Formula & System & Theory & Remark & Activation barrier (from the adsorbed state) [eV] & Transition-state energy (relative to the separated reactants) [eV] \\
\hline
OH-covered amorphous SiO2 (4.1 nm⁻²) & etch step (*O)2Si(OH)2 + H2O(g) → (*O)Si(OH)3 + *OH (H2O breaking the Si-O back bond), at a site where one Si atom starts bonded to O at 1.60, O at 1.63, O at 1.64, O at 1.64 Å, 1.45 nm² cell & RPBE//r2SCAN+rVV10 & r2SCAN+rVV10 missed its lab check on barriers; a higher saddle may lie on the way; one patch of a glass that a learned potential made; one site of one small amorphous model; the surface is metastable, as it has a lower form & 1.28 & 1.16 \\